Calculated properties

According to r2SCAN+rVV10, the band of the rock of CH3 bonded to C (mixed with the skeletal bend at N bonded to two C and Hf; skeletal bend at Hf bonded to three N and O; the 3rd highest in wavenumber of 3 such; one mode per cell) at the reacting site after the step O-H* + Hf(NEtMe)4 → O-Hf(NEtMe)3* + HNEtMe on OH/H-terminated Si(100)-(2×1) (one of each per dimer, all OH on the same side of the dimer row) (1.2 nm² cell) (remark: not checked against measurements; the product may have lower forms) has an infrared band strength per cell for out-of-plane polarisation of 0.7 km/mol. According to harmonic transition-state theory on r2SCAN+rVV10//rev-vdW-DF2, the surface reaction between MoF$_{6}$* and Si(CH$_{3}$)$_{3}$* giving MoF$_{5}$* and SiF(CH$_{3}$)$_{3}$* on molybdenum (110) (remark: the same calculation in rev-vdW-DF2 missed its lab check on barriers; an adsorbed state has a lower form, perhaps behind a barrier; a lower minimum lies just before the saddle; only an estimate, as no saddle converged; further bonds break past the saddle) has a log10 of the forward rate constant in site⁻¹ s⁻¹ at 200 °C and unit coverages of 10.2, a log10 of the forward rate constant in site⁻¹ s⁻¹ at 300 °C and unit coverages of 10.5 and a log10 of the forward rate constant in site⁻¹ s⁻¹ at 400 °C and unit coverages of 10.7. According to LAK + Landauer transport, Ta at the fcc Cu Σ13(510)[001] STGB (substituting for Cu, 1.02 solute atoms per nm²) (remark: the same calculation in r2SCAN missed its lab check on pure metals' clean boundaries; may not be converged) has a ΔRA relative to the clean boundary of 0.172 fΩ m², a resistance–area product (RA) of 0.287 fΩ m², a mean reflection coefficient for electrons of 24.4 % and an areal Landauer conductance of 0.8508 ×10¹⁵ S/m². According to HSE06, the Ir$_{La}$ defect in hexagonal lanthanum(III) oxide in P-3m1 (remark: spin-orbit coupling matters here, and is left out; less sure for a partly filled d or f shell; r2SCAN misplaces the host's 4f levels; the host's gap may be too narrow) has a (+2/+3) charge transition level above the VBM of 1.51 eV, a (+2/+3) charge transition level below the CBM of 3.72 eV, a (−1/0) charge transition level above the VBM of 2.70 eV, a (−1/0) charge transition level below the CBM of 2.54 eV, a (−2/−1) charge transition level above the VBM of 3.15 eV and a (−2/−1) charge transition level below the CBM of 2.09 eV. According to r2SCAN on HSE06 geometries, the (Sc$_{Zr}$ + Cl$_{O}$) complex in baddeleyite (zirconium oxide) (charge -1, spin 1/2, on the O site with 3 Zr at a mean 2.09 Å, about C1 symmetry, nucleus: Zr with 7 O at 2.03 to 2.30 Å, 4.0 Å from the atom with the most spin) (remark: hardly checked against measurements for such a metal; much of the isotropic part may be the PAW potential's error; the isotropic part is numerically unsure by about 3 MHz; the orbital term is left out, and may be large; the isotropic part lacks core polarization; in a test radical the isotropic part was over 25% off the all-electron value) has an isotropic ⁹¹Zr HFCC of 4.94 MHz. At the r2SCAN level, a Zn atom (with a share of the trapped electrons; neighbours O at 2.00, 2.02 and 2.03 Å; nearest metal In at 2.58 Å; 2.36 Å from the defect) at interstitial H (charge -1; as a hydroxyl; nearest metals Zn at 2.4 Å, Ga at 2.4 Å, Zn at 2.4 Å, Zn at 2.7 Å and Ga at 3.1 Å) in a-In–Ga–Zn–O with cation ratio In:Ga:Zn = 2:1:3 (remark: a learned potential made the glass; it may ionize in a larger cell; metals trap two of the electrons, and in HSE06 such forms are almost never as stable as charge +1) shows an additional s electron count in the atom's sphere compared with its defect-free value of 0.10. At the r2SCAN level, a Ga atom (bonded to 5 O at 1.87 to 2.09 Å) in amorphous gallium zinc oxide with an atomic Ga:Zn ratio of 5:1 (defect-free, quenched sample 3) (remark: such values missed their lab check; a learned potential made the glass) shows a ⁷¹Ga quadrupole coupling C_Q (eQV_zz/h) of 15.8 MHz and a quadrupole asymmetry parameter η of 0.79. According to DD-RSH-CAM, Fe on In's site in InAl3P4 in P-43m (an ordered alloy) (remark: less sure for a partly filled d or f shell; this method missed its lab check) has a (−1/0) charge transition level above the VBM of 1.16 eV and a (−1/0) charge transition level below the CBM of 1.39 eV. According to r2SCAN+rVV10, the V(001)/P4mm-PbZr$_{0.5}$Ti$_{0.5}$O$_{3}$(001)/V(001) junction in short circuit (16 cation planes thick, ending in (Zr,Ti)O2 below and PbO above, ordered alloy, bcc V strained to fit the film, single domain, polarized toward the top interface, planes counted from the interface that the polarization points away from) (remark: not checked against measurements; the electrode is strained by up to 5.3%) has a layer-averaged cation Bader charge (cation layer 13) of 2.45 e, a layer-averaged cation Bader charge (cation layer 14) of 1.39 e, a layer-averaged cation Bader charge (cation layer 15) of 2.45 e and a layer-averaged cation Bader charge (cation layer 16) of 0.47 e. According to TASK on r2SCAN+rVV10 geometries, a shorted metal-ferroelectric-metal structure of Pca2_1 Hf$_{0.5}$Zr$_{0.5}$O$_{2}$(001) with Pt(111) as top and bottom electrodes (8 cation planes thick, ordered alloy, fcc Pt strained to fit the film, abrupt single-domain model, polarization counted from cubic fluorite) (remark: the same calculation in r2SCAN+rVV10 missed its lab check; the electrode is strained by up to 5.7%; an electrode reconstructed; includes any change in the interface's bonding) has a change in electron barrier height on polarisation reversal (pointing away from the electrode minus towards it) of -0.42 eV. According to HISS, fluorine substituting for oxygen in amorphous indium gallium zinc oxide (In:Ga:Zn = 3:2:1) (at an O site originally bonded to Zn at 2.01 Å, In at 2.04 Å, In at 2.10 Å) (remark: a learned potential made the glass; not checked against measurements; one site in one model) has a Fermi level, counted upwards from the conduction band minimum, at which the ion takes two electrons and parts into a neutral O vacancy and a distant ion (charge +1) of 0.34 eV. At the r2SCAN level, an O atom (neighbours Ga at 1.94 Å (which has 5 O), Ga at 1.98 Å (5 O), Zn at 1.99 Å (4 O), Zn at 2.48 Å (4 O); 2.53 Å from the defect) at an O vacancy (charge 0; the missing O was bonded to 1 In and 2 Zn; nearest metals Zn at 1.6 Å, In at 1.6 Å, Zn at 1.9 Å, Ga at 3.4 Å and Ga at 3.6 Å) in a-In–Ga–Zn–O with cation ratio In:Ga:Zn = 1:2:1 (remark: such values missed their lab check; a learned potential made the glass) shows a ¹⁷O quadrupolar coupling constant C_Q of 5.42 MHz and a quadrupole asymmetry parameter η of 0.41. At the r2SCAN level, C trapped at a vacancy of Si in orthorhombic zirconium disilicide (ZrSi$_{2}$) in Cmcm (the lowest of the inequivalent Si sites) (remark: not checked against measurements) shows a base-10 logarithm of the number of vacancies per host atom needed to bind half of the carbon atoms at 100 °C of -22.3, a base-10 logarithm of the number of vacancies per host atom needed to bind half of the carbon atoms at 400 °C of -12.9 and a base-10 logarithm of the number of vacancies per host atom needed to bind half of the carbon atoms at 800 °C of -8.5. At the PBEsol level, wurtzite ZnO with Mn on 33.3% of the cation sites (stress-free, one quasi-random Zn32Mn16O48 cell) (remark: not checked against measurements; an electronic state is unsure) shows a cell length a of 3.265 Å and a unit-cell edge c of 5.272 Å. According to DD-RSH-CAM, Ag on Ti's site in Pb2ZrTiO6 in R3m has a ZPL energy for electron capture by the -2 charge state of 3.00 eV, a Franck–Condon shift for electron capture at charge -2 of 1.50 eV, a mean energy of the phonons coupled to electron capture by a center of charge -2 of 57 meV, a classical barrier for nonradiative electron capture in the -2 charge state of 0.38 eV, a free-to-bound emission peak (radiative electron capture, initial q = -2) of 1.51 eV and a 300 K emission peak width (FWHM) for capture of a CBM electron by the -2 charge state of 0.77 eV. At the LAK on r2SCAN geometries level, an H atom (neighbours Zn at 1.83 Å (which has 4 O), In at 1.97 Å (5 O); nearest O at 2.42 and 2.52 Å) at interstitial H (charge -1; as H on metal; nearest metals Zn at 1.8 Å, In at 2.0 Å, Zn at 2.6 Å, Ga at 2.8 Å and Ga at 2.9 Å) in amorphous In-Ga-Zn oxide (In:Ga:Zn = 1:3:2) (remark: such values missed their lab check, which had only other elements; a learned potential made the glass; usually not the lowest form at this charge) shows a ²H quadrupolar coupling constant (C_Q) of -0.026 MHz and a quadrupole asymmetry parameter η of 0.79. At the r2SCAN level, the (V$_{N}$ + C$_{N}$) complex in c-boron nitride (charge +1, Cs symmetry, local vibrational mode: the only one, mainly a stretch of B-C) (remark: may lie within the host's longitudinal optical band) shows a harmonic isotopic shift Δν relative to ¹²C on ¹³C labeling of the defect's C atom of -20.6 1/cm and a harmonic frequency shift Δω for ¹⁰B relative to ¹¹B at a boron site 1.49 Å away from the defect's carbon of 26.5 1/cm. According to binary-encounter-Bethe (BEB) theory on G0W0 levels//ωB97X-D3(BJ), gaseous InMe2Cl (name: chlorodimethylindium) (remark: not checked against measurements) has an electron energy at the ionization cross section maximum of 71 eV. According to r2SCAN, SiGe (space group F-43m) doped with 3.7×10²⁰ cm⁻³ Pb occupying 1.56% of the Si sublattice (ordered alloy, periodic array of neutral dopants, at the undoped r2SCAN lattice, no spin-orbit coupling) (remark: the same calculation in HSE06 missed its lab check) has a calculated bandgap shift upon doping, measured between the host-like band edges of -0.035 eV. According to LC-ωPBE-D3(BJ)/SMD//B3LYP-D4, the aqueous cleavage of the Si-O bond of SiF-O at a bridgehead of the cage Si(OSiH2O)3SiH (a cluster model of SiO2) by HF with H3O⁺ (3 further explicit waters, etchant at 1 mol/L, its parts already together, associative path) (remark: this method missed its lab check) has an effective activation Gibbs energy at 25 °C (maximum rise above the lowest preceding minimum, reactants included) of 70.3 kJ/mol and a log10 k (Eyring, per bond, k in s⁻¹, 25 °C, 1 M preassociated etchant) of 0.5. According to ωB97X-D3(BJ), the homogeneous gas-phase step Al(N(CH$_{3}$)$_{2}$)3 + NH$_{2}$ ⟶ NH$_{3}$ + Al(CH$_{3}$NCH$_{2}$)(N(CH$_{3}$)$_{2}$)2 has a d(C-H) for the reacting bond of reactant 1 of 1.11 Å, a Mayer bond order in reactant 1 of the C–H bond involved in the reaction of 0.95, a Hirshfeld partial charge on the Al atom of the first reactant of 0.58 e and a Hirshfeld atomic charge of the carbon at the reaction centre in the first reactant of -0.07 e. At the r2SCAN level, the (Sr$_{Hf}$ + C$_{O}$) complex in hafnium zirconate (HfZrO$_{4}$) in Pc (polar orthorhombic phase, Hf and Zr in alternate (001) planes, charge 0, on the O site with 2 Zr at 2.04 to 2.16 Å and 1 Hf at 2.13 Å, atom: C with 2 O at 1.50 to 1.51 Å and 2 Zr at 2.12 to 2.25 Å, part of the defect) shows a C Bader charge q (ground state) of -0.03 e. According to r2SCAN+rVV10, N$_{2}$H$_{4}$ on clean GaN(10-10) (coverage 1.01 per nm², intact) has a Q$_{Bader}$(adsorbate), net of 0.12 e and a vacuum level shift upon adsorption of -1.41 eV. At the r2SCAN+rVV10 with PBEsol's Born charges and ε∞ level, Ge-doped BaZrO$_{3}$ perovskite (1 Ge replacing Zr per 8 f.u.) (stress-free, space group Pm-3m, pseudocubic axes a ≤ b ≤ c, single domain at 0 K and fixed strain) (remark: this method missed its lab check; its symmetry isn't settled) shows a mean static dielectric constant ε$_{0}$ of 47.9, a static dielectric constant along a of 47.9, a static dielectric tensor component ε$_{bb}$ of 47.9 and a static permittivity ε$_{c}$ of 47.9.